Relaxed structures from a DFT study of N on S's site in ZnS (F-43m)

They can include metastable forms, forms that only their symmetry keeps from distorting, and reference structures, such as a clean host or a free molecule. Many lattices were held, and may come from another functional. Learned potentials proposed many of the starting structures, and made any amorphous part.

A supercell with the defect (1 N, 107 S and 108 Zn atoms, charge -1), relaxed in r2SCAN:
216
Lattice="0 16.1704 0 -16.1704 0 0 0 0 16.1704" pbc="T T T"
Zn -5.356 -0.001 0.002
Zn -13.518 2.652 0.016
Zn -8.077 2.689 0.004
Zn -2.693 2.661 0.002
Zn -10.791 5.38 0.006
Zn -5.384 5.382 0.004
Zn -0.007 5.38 0.007
Zn -13.482 8.094 0.004
Zn -8.076 8.095 0.006
Zn -2.689 8.095 0.006
Zn -10.789 10.787 0.004
Zn -5.347 10.824 0.016
Zn -0.002 10.815 0.001
Zn -13.509 13.477 0.002
Zn -8.075 13.482 0.006
Zn -10.79 16.163 0.007
Zn -2.474 13.696 0.219
Zn -0.219 15.95 0.219
S -14.873 1.297 1.332
S -9.433 1.346 1.348
S -12.145 4.026 1.341
S -1.347 4.034 1.348
S -14.825 6.738 1.347
S -9.433 6.738 1.347
S -4.04 6.738 1.348
S -6.721 9.45 1.341
S -1.347 9.442 1.347
S -9.433 12.13 1.347
S -3.991 12.179 1.331
S -12.137 14.823 1.347
S -6.728 14.824 1.347
N -1.347 14.823 1.346
S -3.992 1.298 1.363
S -6.721 4.026 1.354
S -12.144 9.449 1.353
S -14.873 12.178 1.363
Zn -0.222 13.696 2.474
Zn -2.474 15.95 2.473
Zn -10.789 2.689 2.691
Zn -5.348 2.652 2.68
Zn -0.002 2.661 2.693
Zn -13.482 5.381 2.691
Zn -8.076 5.381 2.689
Zn -2.689 5.38 2.689
Zn -10.79 8.095 2.689
Zn -5.385 8.094 2.692
Zn -0.007 8.095 2.688
Zn -13.519 10.823 2.679
Zn -8.077 10.786 2.691
Zn -2.695 10.815 2.694
Zn -10.791 13.482 2.688
Zn -5.355 13.476 2.694
Zn -13.51 16.168 2.693
Zn -8.076 16.164 2.689
S -12.135 1.342 4.037
S -6.729 1.343 4.038
S -1.363 1.297 3.992
S -14.828 4.035 4.037
S -9.433 4.039 4.039
S -4.038 4.034 4.038
S -12.131 6.738 4.039
S -6.734 6.738 4.039
S -1.348 6.738 4.04
S -14.828 9.441 4.037
S -9.433 9.436 4.039
S -4.037 9.44 4.037
S -12.136 12.133 4.037
S -6.73 12.133 4.037
S -1.331 12.178 3.991
S -14.873 14.807 3.992
S -9.433 14.823 4.04
S -3.991 14.839 3.991
Zn -2.679 2.652 5.348
Zn -0.016 10.823 5.347
Zn -13.518 13.491 5.347
Zn -5.347 16.154 5.347
Zn -13.481 2.689 5.384
Zn -8.078 2.686 5.381
Zn -10.783 5.388 5.384
Zn -5.38 5.381 5.38
Zn -0.004 5.381 5.383
Zn -13.485 8.093 5.381
Zn -8.084 8.087 5.385
Zn -2.692 8.093 5.384
Zn -10.79 10.791 5.379
Zn -5.383 10.787 5.383
Zn -8.077 13.479 5.384
Zn -2.694 13.475 5.355
Zn -10.789 16.166 5.383
Zn -0.001 16.168 5.355
S -14.828 1.342 6.731
S -9.433 1.344 6.734
S -4.037 1.342 6.729
S -12.129 4.041 6.736
S -6.735 4.04 6.735
S -1.354 4.026 6.721
S -14.827 6.737 6.734
S -9.433 6.738 6.736
S -4.039 6.738 6.734
S -12.13 9.435 6.735
S -6.736 9.434 6.736
S -1.341 9.449 6.721
S -14.828 12.132 6.729
S -9.432 12.131 6.734
S -4.037 12.133 6.731
S -12.144 14.816 6.721
S -6.721 14.829 6.721
S -1.347 14.822 6.729
Zn -10.782 2.69 8.084
Zn -5.381 2.686 8.077
Zn -0.004 2.688 8.077
Zn -13.48 5.388 8.083
Zn -8.083 5.388 8.083
Zn -2.69 5.381 8.076
Zn -10.783 8.088 8.082
Zn -5.385 8.087 8.084
Zn -0.006 8.094 8.076
Zn -13.484 10.789 8.077
Zn -8.084 10.786 8.083
Zn -2.692 10.785 8.077
Zn -10.789 13.481 8.075
Zn -5.384 13.478 8.077
Zn -0.006 13.481 8.076
Zn -13.481 16.166 8.077
Zn -8.076 16.165 8.076
Zn -2.688 16.164 8.075
S -12.131 1.344 9.433
S -6.734 1.344 9.433
S -1.347 1.345 9.433
S -14.826 4.039 9.433
S -9.433 4.041 9.433
S -4.039 4.039 9.433
S -12.129 6.738 9.432
S -6.736 6.738 9.433
S -1.348 6.737 9.433
S -14.826 9.436 9.433
S -9.433 9.434 9.433
S -4.039 9.436 9.433
S -12.131 12.131 9.433
S -6.734 12.131 9.433
S -1.347 12.13 9.433
S -14.825 14.822 9.433
S -9.432 14.823 9.433
S -4.04 14.823 9.433
Zn -13.484 2.686 10.789
Zn -8.084 2.69 10.782
Zn -2.691 2.689 10.789
Zn -10.783 5.387 10.783
Zn -5.385 5.388 10.783
Zn -0.006 5.38 10.79
Zn -13.48 8.087 10.782
Zn -8.083 8.088 10.783
Zn -2.69 8.095 10.79
Zn -10.782 10.786 10.782
Zn -5.38 10.79 10.79
Zn -0.003 10.786 10.789
Zn -13.481 13.479 10.789
Zn -8.075 13.481 10.79
Zn -2.688 13.481 10.791
Zn -10.79 16.164 10.791
Zn -5.383 16.166 10.789
Zn -0.007 16.163 10.79
S -14.828 1.342 12.136
S -9.432 1.344 12.131
S -4.037 1.343 12.135
S -12.13 4.04 12.13
S -6.736 4.041 12.13
S -1.341 4.026 12.144
S -14.826 6.738 12.131
S -9.433 6.738 12.13
S -4.039 6.738 12.132
S -12.129 9.434 12.129
S -6.735 9.435 12.13
S -1.354 9.449 12.144
S -14.827 12.133 12.135
S -9.432 12.132 12.131
S -4.037 12.133 12.136
S -12.144 14.829 12.144
S -6.721 14.817 12.144
S -1.347 14.823 12.137
Zn -2.693 -0.001 13.509
Zn -10.789 2.686 13.485
Zn -5.384 2.69 13.481
Zn -0.015 2.652 13.518
Zn -13.485 5.381 13.485
Zn -8.084 5.389 13.481
Zn -2.692 5.381 13.482
Zn -10.782 8.087 13.481
Zn -5.381 8.093 13.485
Zn -0.004 8.093 13.482
Zn -13.48 10.786 13.481
Zn -8.077 10.789 13.485
Zn -2.679 10.823 13.518
Zn -10.788 13.479 13.482
Zn -5.347 13.492 13.518
Zn -0.001 13.477 13.509
Zn -13.518 16.155 13.518
Zn -8.076 16.167 13.482
S -12.136 1.342 14.828
S -6.731 1.343 14.828
S -14.828 4.034 14.828
S -9.433 4.04 14.827
S -4.037 4.036 14.828
S -12.131 6.738 14.826
S -6.734 6.738 14.827
S -1.348 6.738 14.825
S -14.828 9.44 14.828
S -9.433 9.436 14.826
S -4.037 9.441 14.828
S -12.135 12.133 14.828
S -6.729 12.133 14.828
S -9.432 14.823 14.825
S -1.332 1.298 14.873
S -1.363 12.178 14.872
S -14.873 14.839 14.873
S -3.992 14.808 14.873
